Calculated properties

crystal  case  theory  remark  bulk-to-segregation-site energy difference for the solute, substitutional in bulk NiSi$_2$ as reference (negative = exothermic segregation) [eV]
Cu on the Si sublattice at the Σ5 (310)[001] symmetric tilt GB of NiSi$_2$ with the fluorite structure  substituting on the most open Si site, one solute atom per 0.92 nm²  DFT-r2SCAN  not checked against measurements  1.01